DFT results

the elementary step MoO<sub>2</sub>Br<sub>2</sub>* → MoO<sub>2</sub>Br* + Br* on tetragonal MoSi<sub>2</sub>(112) (Si termination) with CH<sub>3</sub> pre-adsorbed at 6.5 per nm² (slab area 1.24 × 10⁻¹⁴ cm² per cell) was studied in harmonic transition-state theory on rev-vdW-DF2 (remark: this method missed its lab check on clean surfaces' barriers; the surface itself rearranges; the layer rearranges into a higher form than its reference, and a lower one may exist; it may split as it lands; the layer has a lower arrangement that the search missed; the saddle has no imaginary mode on a rigid slab; may include a further rebuilding of the surface; may be too fast, as any rise to the separated fragments isn't counted), where its log10 k<sub>fwd</sub> (s⁻¹) at 200 °C equals 8.0, its log10 k<sub>fwd</sub> (s⁻¹) at 300 °C equals 8.8 and its log10 k<sub>fwd</sub> (s⁻¹) at 400 °C equals 9.4.
Within harmonic transition-state theory on r2SCAN+rVV10//rev-vdW-DF2, the reaction Al(N(CH3)2)2* + CuI* → Al(N(CH3)2)2I* + Cu* on Al/Cu-terminated θ-CuAl2(101) (remark: the same calculation in rev-vdW-DF2 missed its lab check on barriers; the surface itself rearranges) is found to have a log10 of the forward rate constant in s⁻¹ at 200 °C, per site at unit coverages of 8.4, a log10 of the forward rate constant in s⁻¹ at 300 °C, per site at unit coverages of 9.1, a log10 of the forward rate constant in s⁻¹ at 400 °C, per site at unit coverages of 9.5 and a log10 of the reverse rate coefficient in s⁻¹ per surface site at 300 °C, for unit coverages of the reacting species of 7.7.
the reaction cyclo[C(CH3)(SiCl)CHCHCHCH]* → cyclo[C(CH3)(Si)CHCHCHCH]* + Cl* on Si-terminated HfSi(210) (axes b < c < a) was studied in harmonic transition-state theory on optB88-vdW//rev-vdW-DF2 (remark: the same calculation in rev-vdW-DF2 missed its lab check on barriers), where its log10 k<sub>fwd</sub> (s⁻¹) at 200 °C equals 10.3, its log10 k<sub>fwd</sub> (s⁻¹) at 300 °C equals 10.7, its log10 k<sub>fwd</sub> (s⁻¹) at 400 °C equals 11.0 and its log10 of the reverse rate coefficient in s⁻¹ per surface site at 300 °C, for unit coverages of the reacting species equals 11.2.
Within harmonic transition-state theory on rev-vdW-DF2, H<sub>2</sub>* → 2 H* on O-precovered Ir(211) (9.1 O/nm²) (slab area 1.09 × 10⁻¹⁴ cm² per cell) (remark: this method missed its lab check on clean surfaces' barriers; a pose with a barely broken bond is lower; an adsorbed state may be short-lived; the layer has a lower arrangement that the search missed; the search may have missed a lower arrangement of the layer; the saddle is mainly another motion than the bond's breaking) is found to have a log10 k<sub>fwd</sub> (s⁻¹) at 200 °C of 10.4, a log10 k<sub>fwd</sub> (s⁻¹) at 300 °C of 10.6 and a log10 k<sub>fwd</sub> (s⁻¹) at 400 °C of 10.8.
Within harmonic transition-state theory on rev-vdW-DF2, the reaction Rh(EtCp)(CO)2* + O* → Rh(EtCp)(CO)* + CO2* on Rh(111) precovered with 7.6 O per nm² (slab area 1.57 × 10⁻¹⁴ cm² per cell) (remark: this method missed its lab check on clean surfaces' barriers; the layer rearranges into a higher form than its reference, and a lower one may exist; the layer has a lower arrangement that the search missed; the search may have missed a lower arrangement of the layer; may be too fast, as any rise to the separated fragments isn't counted) is found to have a log10 of the forward rate constant in s⁻¹ at 200 °C, per site at unit coverages of 2.5, a log10 of the forward rate constant in s⁻¹ at 300 °C, per site at unit coverages of 4.3 and a log10 of the forward rate constant in s⁻¹ at 400 °C, per site at unit coverages of 5.5.
the reaction HI* → H* + I* on Si-terminated Mo5Si3(110) was studied in harmonic transition-state theory on optB88-vdW//rev-vdW-DF2 (remark: the same calculation in rev-vdW-DF2 missed its lab check on barriers), where its log10 k<sub>fwd</sub> (s⁻¹) at 200 °C equals 12.3, its log10 k<sub>fwd</sub> (s⁻¹) at 300 °C equals 12.4, its log10 k<sub>fwd</sub> (s⁻¹) at 400 °C equals 12.5, its log10 of the reverse rate coefficient in s⁻¹ per surface site at 300 °C, for unit coverages of the reacting species equals -5.0 and its log10 of the reaction probability per gas-surface collision at 300 °C equals 0.0.
the elementary step Ru(acac)3* → Ru(acac)2* + acac* on Ru(0001) with 5.7 CO nm⁻² preadsorbed (1.59 nm² cell, acac: acetylacetonate) was studied in harmonic transition-state theory on RPBE//rev-vdW-DF2 (remark: the path may rise further; only an estimate, as no saddle converged; may be too fast, as any rise to the separated fragments isn't counted; the reactant is unbound in this method, so this means little), where its log10 k<sub>fwd</sub> (s⁻¹) at 200 °C equals -6.9, its log10 k<sub>fwd</sub> (s⁻¹) at 300 °C equals -3.5 and its log10 k<sub>fwd</sub> (s⁻¹) at 400 °C equals -1.1.
the reaction Mo(CH2CHCH2)Cp(CO)2* + O* → Mo(cyclo[CCHCHCHCH])(CH2CHCH2)(CO)2* + OH* on Mo(321) precovered with 10.8 O per nm² (slab area 1.67 × 10⁻¹⁴ cm² per cell) was studied in harmonic transition-state theory on optB88-vdW//rev-vdW-DF2 (remark: the same calculation in rev-vdW-DF2 missed its lab check on clean surfaces' barriers; an adsorbed state may be short-lived; it may split as it lands; may be too fast, as any rise to the separated fragments isn't counted), where its log10 of the forward rate constant in s⁻¹ at 200 °C, per site at unit coverages equals -7.4, its log10 of the forward rate constant in s⁻¹ at 300 °C, per site at unit coverages equals -4.0 and its log10 of the forward rate constant in s⁻¹ at 400 °C, per site at unit coverages equals -1.5.
deligation of acetylacetonate, Al(acac)Cl₂* → AlCl₂* + acac*, on Al-terminated Ni₂Al₃(10-11) (acac: acetylacetonate) was studied in harmonic transition-state theory on RPBE//rev-vdW-DF2 (remark: DFT didn't follow the whole path), where its log10 k<sub>fwd</sub> (s⁻¹) at 200 °C equals 3.1, its log10 k<sub>fwd</sub> (s⁻¹) at 300 °C equals 4.9, its log10 k<sub>fwd</sub> (s⁻¹) at 400 °C equals 6.2, its log10 of the reverse rate coefficient in s⁻¹ per surface site at 300 °C, for unit coverages of the reacting species equals 5.9 and its log10 of the reaction probability per gas-surface collision at 300 °C equals -5.9.
Within harmonic transition-state theory on optB88-vdW//rev-vdW-DF2, the reaction Zr(CH3O)(MeCp)2(CH3)* → Zr(CH3O)(MeCp)(CH3)* + (MeCp)* on Al-terminated D023-ZrAl3(110) (remark: the same calculation in rev-vdW-DF2 missed its lab check on barriers; the saddle is mainly another motion than the bond's breaking) is found to have a log10 k<sub>fwd</sub> (s⁻¹) at 200 °C of 4.2, a log10 k<sub>fwd</sub> (s⁻¹) at 300 °C of 5.8, a log10 k<sub>fwd</sub> (s⁻¹) at 400 °C of 6.9, a log10 of the reverse rate coefficient in s⁻¹ per surface site at 300 °C, for unit coverages of the reacting species of -0.7 and a log10 of the reaction probability per gas-surface collision at 300 °C of -2.0.
Within harmonic transition-state theory on RPBE//rev-vdW-DF2, the reaction TiCpCl3* → TiCpCl2* + Cl* on Al-terminated γ-TiAl(110) precovered with 17.5 Al per nm² (1.37 nm² cell) (remark: an adsorbed state may be short-lived; may be too fast, as any rise to the separated fragments isn't counted) is found to have a log10 k<sub>fwd</sub> (s⁻¹) at 200 °C of 11.3, a log10 k<sub>fwd</sub> (s⁻¹) at 300 °C of 11.5 and a log10 k<sub>fwd</sub> (s⁻¹) at 400 °C of 11.6.
the reaction Ti(HCl)(NH2)CpCl* → Ti(NH2)CpCl* + HCl* on N/Ti-terminated TiN(100) was studied in harmonic transition-state theory on r2SCAN+rVV10//rev-vdW-DF2 (remark: the same calculation in rev-vdW-DF2 missed its lab check on barriers; close to its periodic image, so may depend on the cell's size; a reactant or product has no intact minimum), where its log10 k<sub>fwd</sub> (s⁻¹) at 200 °C equals 9.7, its log10 k<sub>fwd</sub> (s⁻¹) at 300 °C equals 10.3 and its log10 k<sub>fwd</sub> (s⁻¹) at 400 °C equals 10.7.
CHC(C)NCCHN* → CHC(C)N* + CCHN* on Co/Si-terminated CoSi<sub>2</sub>(110) was studied in harmonic transition-state theory on optB88-vdW//rev-vdW-DF2 (remark: the same calculation in rev-vdW-DF2 missed its lab check on barriers), where its log10 k<sub>fwd</sub> (s⁻¹) at 200 °C equals 5.0, its log10 k<sub>fwd</sub> (s⁻¹) at 300 °C equals 6.5, its log10 k<sub>fwd</sub> (s⁻¹) at 400 °C equals 7.5 and its log10 of the reverse rate coefficient in s⁻¹ per surface site at 300 °C, for unit coverages of the reacting species equals -3.9.
the surface reaction SiH<sub>3</sub>SiH(a) → SiH<sub>3</sub>(a) + SiH(a) on NiSi(010) terminated by both Ni and Si atoms (cell with b < a < c) was studied in harmonic transition-state theory on r2SCAN+rVV10//rev-vdW-DF2 (remark: the same calculation in rev-vdW-DF2 missed its lab check on barriers; the saddle has no imaginary mode on a rigid slab; the saddle is mainly another motion than the bond's breaking), where its log10 k<sub>fwd</sub> (s⁻¹) at 200 °C equals 7.1, its log10 k<sub>fwd</sub> (s⁻¹) at 300 °C equals 8.1 and its log10 k<sub>fwd</sub> (s⁻¹) at 400 °C equals 8.9.
cyclo[CCHCHCHCH]* → CHCHCHCCH* on the Al-terminated (100) slab of NiAl was studied in harmonic transition-state theory on RPBE//rev-vdW-DF2, where its log10 k<sub>fwd</sub> (s⁻¹) at 200 °C equals -2.4, its log10 k<sub>fwd</sub> (s⁻¹) at 300 °C equals 0.3, its log10 k<sub>fwd</sub> (s⁻¹) at 400 °C equals 2.2 and its log10(k<sub>rev</sub>/s⁻¹) at 300 °C equals -2.6.
Within harmonic transition-state theory on r2SCAN+rVV10//rev-vdW-DF2, the PtO(cod)* → Pt(cod)* + O* step on the (111) facet of Pt (cod: 1,5-cyclooctadiene) (remark: the same calculation in rev-vdW-DF2 missed its lab check on barriers) is found to have a log10 k<sub>fwd</sub> (s⁻¹) at 200 °C of 11.5, a log10 k<sub>fwd</sub> (s⁻¹) at 300 °C of 11.7, a log10 k<sub>fwd</sub> (s⁻¹) at 400 °C of 11.8 and a log10 of the reverse rate coefficient in s⁻¹ per surface site at 300 °C, for unit coverages of the reacting species of 6.2.
Within harmonic transition-state theory on rev-vdW-DF2, the Si<sub>2</sub>H<sub>6</sub>* + F* → SiH<sub>3</sub>SiH<sub>2</sub>* + HF* step on Si-terminated Mo<sub>3</sub>Si(110) bearing a F precoverage of 14.8 atoms per nm² (slab area 1.35 × 10⁻¹⁴ cm² per cell) (remark: this method missed its lab check on clean surfaces' barriers; the surface itself rearranges; the layer rearranges into a lower form than its reference; it may split as it lands; the layer has a lower arrangement that the search missed; the barrier may be too high, as the path starts above the reactants' lowest state; the layer rearranges into a higher form than its reference, and a lower one may exist; may include a further rebuilding of the surface) is found to have a log10 of the forward rate constant in s⁻¹ at 200 °C, per site at unit coverages of -10.6, a log10 of the forward rate constant in s⁻¹ at 300 °C, per site at unit coverages of -6.8 and a log10 of the forward rate constant in s⁻¹ at 400 °C, per site at unit coverages of -4.2.
the elementary step SiCl<sub>4</sub>* → SiCl<sub>3</sub>* + Cl* on RuSi(110) (CsCl structure, Ru/Si termination) precovered with 14.4 Si nm⁻² (slab area 0.97 × 10⁻¹⁴ cm² per cell) was studied in harmonic transition-state theory on r2SCAN+rVV10//rev-vdW-DF2 (remark: the same calculation in rev-vdW-DF2 missed its lab check on clean surfaces' barriers; DFT didn't follow the whole path), where its log10 k<sub>fwd</sub> (s⁻¹) at 200 °C equals 0.7, its log10 k<sub>fwd</sub> (s⁻¹) at 300 °C equals 2.7, its log10 k<sub>fwd</sub> (s⁻¹) at 400 °C equals 4.2 and its log10 of the reaction probability per gas-surface collision at 300 °C equals -9.5.
Within harmonic transition-state theory on optB88-vdW//rev-vdW-DF2, Mo(NH<sub>3</sub>)P(PF<sub>3</sub>)<sub>3</sub>* → Mo(NH<sub>3</sub>)P(PF<sub>3</sub>)<sub>2</sub>* + PF<sub>3</sub>* on the Mo/N-terminated β-Mo<sub>2</sub>N(001) surface (remark: the same calculation in rev-vdW-DF2 missed its lab check on barriers) is found to have a log10 k<sub>fwd</sub> (s⁻¹) at 200 °C of 4.7, a log10 k<sub>fwd</sub> (s⁻¹) at 300 °C of 6.4, a log10 k<sub>fwd</sub> (s⁻¹) at 400 °C of 7.6 and a log10 of the reverse rate coefficient in s⁻¹ per surface site at 300 °C, for unit coverages of the reacting species of -2.9.
Within harmonic transition-state theory on r2SCAN+rVV10//rev-vdW-DF2, RuCl₃* dissociation to RuCl₂* + Cl* on the RuAl(110) surface exposing both Al and Ru (remark: the same calculation in rev-vdW-DF2 missed its lab check on barriers; the slab's lower magnetic state isn't used) is found to have a log10 k<sub>fwd</sub> (s⁻¹) at 200 °C of 10.9, a log10 k<sub>fwd</sub> (s⁻¹) at 300 °C of 11.2, a log10 k<sub>fwd</sub> (s⁻¹) at 400 °C of 11.4 and a log10 of the reverse rate coefficient in s⁻¹ per surface site at 300 °C, for unit coverages of the reacting species of 7.2.
scission of surface-bound SiBr(CH<sub>3</sub>)<sub>2</sub> into surface-bound SiBrCH<sub>3</sub> and CH<sub>3</sub> on W(110) was studied in harmonic transition-state theory on rev-vdW-DF2 (remark: this method missed its lab check on barriers), where its log10 k<sub>fwd</sub> (s⁻¹) at 200 °C equals 7.7, its log10 k<sub>fwd</sub> (s⁻¹) at 300 °C equals 8.4, its log10 k<sub>fwd</sub> (s⁻¹) at 400 °C equals 8.9 and its log10 of the reverse rate coefficient in s⁻¹ per surface site at 300 °C, for unit coverages of the reacting species equals 10.2.
Within harmonic transition-state theory on r2SCAN+rVV10//rev-vdW-DF2, the reaction SiIOCH(CH3)2* → CH3CH(CH3)O* + SiI* on Si/Ti-terminated Ti5Si3(0001) (remark: the same calculation in rev-vdW-DF2 missed its lab check on barriers; run without spin, with rev-vdW-DF2's change with spin added; the program warned about an electronic state; the barrier may be too low, as DFT didn't follow the whole path) is found to have a log10 k<sub>fwd</sub> (s⁻¹) at 200 °C of 6.4, a log10 k<sub>fwd</sub> (s⁻¹) at 300 °C of 7.6, a log10 k<sub>fwd</sub> (s⁻¹) at 400 °C of 8.4 and a log10 of the reverse rate coefficient in s⁻¹ per surface site at 300 °C, for unit coverages of the reacting species of 0.3.
the reaction Ti(Cp)* + H* → Ti* + CpH* on Si/Ti-terminated C54-TiSi2(131) (axes a < b < c) was studied in harmonic transition-state theory on r2SCAN+rVV10//rev-vdW-DF2 (remark: the same calculation in rev-vdW-DF2 missed its lab check on barriers; only an estimate, as no saddle converged), where its log10 of the forward rate constant in s⁻¹ at 200 °C, per site at unit coverages equals -16.7, its log10 of the forward rate constant in s⁻¹ at 300 °C, per site at unit coverages equals -11.4, its log10 of the forward rate constant in s⁻¹ at 400 °C, per site at unit coverages equals -7.7 and its log10 of the reverse rate coefficient in s⁻¹ per surface site at 300 °C, for unit coverages of the reacting species equals 5.1.
Within harmonic transition-state theory on optB88-vdW//rev-vdW-DF2, cyclo[C(CH<sub>3</sub>)CH<sub>2</sub>CH<sub>2</sub>CH<sub>2</sub>CH<sub>2</sub>]_ads → cyclo[C(CH<sub>3</sub>)CH<sub>2</sub>CH<sub>2</sub>CH<sub>2</sub>CH]_ads + H_ads at the Hf/N-terminated HfN(100) surface (remark: the same calculation in rev-vdW-DF2 missed its lab check on barriers) is found to have a log10 k<sub>fwd</sub> (s⁻¹) at 200 °C of 2.3, a log10 k<sub>fwd</sub> (s⁻¹) at 300 °C of 4.2, a log10 k<sub>fwd</sub> (s⁻¹) at 400 °C of 5.6 and a log10 of the reverse rate coefficient in s⁻¹ per surface site at 300 °C, for unit coverages of the reacting species of 3.6.